compound & system & functional & remark & energy released per atom when isolated adatoms aggregate into the cluster (positive if exothermic) [eV] & energy per metal atom referenced to the bulk phase of the metal [eV] \\
\hline
a 2-atom Pt cluster on bare Ge(100), with buckled dimers (p(2×2)) & lowest form found, including any reaction with the surface & rev-vdW-DF2 & the same calculation in r2SCAN+rVV10 missed its lab check; may include a change of the surface itself; an atom lies within the surface; it reacts with the surface, and a lower structure may well be missing & 0.01 & 0.01 \\